DFT results

[DFT-r2SCAN] Ti2CuNiAl10 (space group Pm) (remark: doubtful: it includes the strain energy of another functional's geometry): ΔE_mix vs. R3m TiCuAl5 and R3m TiNiAl5 = 2.093 meV per atom